hybrid DFT (HSE06) predicts that a substitutional ruthenium dopant (Ru_Ge) in diamond-cubic germanium (at the measured lattice, charge -1, spin 1/2, about C3v symmetry, nucleus: Ge with 4 Ge at 2.45 Å, 6.23 Å from the atom with the most spin, mean of 3 alike) (remark: sensitive to the k-mesh; rough, as it's sensitive to the k-mesh; the isotropic part lacks core polarization) has an isotropic ⁷³Ge hyperfine coupling a of -20.0 MHz and an axial ⁷³Ge hyperfine coupling b (A∥ = a + 2b) of -0.90 MHz.
PBEsol on HSE06 geometries predicts that a pair made of silicon substituting for germanium and aluminum substituting for germanium (Si_Ge–Al_Ge) in alpha-quartz germanium oxide (charge +1, spin 1, about C1 symmetry, nucleus: Ge with 4 O at 1.71 to 1.86 Å, 1.86 Å from the atom with the most spin) (remark: the isotropic part lacks core polarization) has an isotropic ⁷³Ge hyperfine coupling a of 5.70 MHz and an axial ⁷³Ge hyperfine coupling b (A∥ = a + 2b) of 0.14 MHz.